DFT results

Within LDA, YNiC2 (Amm2) is found to have an average DOS within approximately ±0.2 eV of the Fermi level of 0.326 states/eV per atom and an avg. Fermi velocity v_F of 3.478 10⁵ m/s.
Within LDA, GeSe2 (P6_3mc, hexagonal) (under biaxial strain of -1.5% in the (0001) plane) (remark: doubtful: it relaxed to a cell whose proportions differ from the given one's by over 8%) is found to have an average DOS within approximately ±0.2 eV of the Fermi level of 0.312 states/eV per atom, a strain energy of 3.633 meV/atom and a mean in-plane stress (negative in compression) of -1.654 GPa.
Mn2FeNi (Pmm2) (at 4 GPa) was studied in OFR2, where its average DOS within approximately ±0.2 eV of the Fermi level equals 1.106 states/eV per atom and its avg. Fermi velocity v_F equals 2.242 10⁵ m/s.
Lu3C2 (P-3m1, trigonal) was studied in MS-B86bl, where its average DOS within approximately ±0.2 eV of the Fermi level equals 0.492 states/eV per atom.